First-principles data

1. tricopper silicide (Pmmn, #59): r2SCAN meta-GGA shear modulus 66.2 GPa, Young's modulus 175 GPa
2. Ir2SrAs2 (P4/nmm, #129): r2SCAN meta-GGA shear modulus 57 GPa, Young's modulus 150 GPa
3. cadmium sulphide (P63/mmc, #194): r2SCAN+D4 shear modulus 18 GPa, Young's modulus 49 GPa; vs measured: CdS (P63mc): Young's modulus 42 GPa; CdS (hexagonal, P63mc): shear modulus 15 GPa (polycrystal, 293 K)
4. stannite-type copper zinc germanium selenide: r2SCAN meta-GGA shear modulus 30 GPa, Young's modulus 79 GPa
5. SnAlKSb2 (P3m1, #156): r2SCAN+rVV10 shear modulus 20 GPa, Young's modulus 50 GPa
6. Zr15MgLi4N20 (P4/m, #83): r2SCAN meta-GGA shear modulus 173 GPa, Young's modulus 419 GPa
7. PbAgLiTe2 (P3m1, #156): r2SCAN meta-GGA shear modulus 17 GPa, Young's modulus 46 GPa
8. lithium aluminide (Pmma, #51): r2SCAN meta-GGA shear modulus 41 GPa, Young's modulus 92 GPa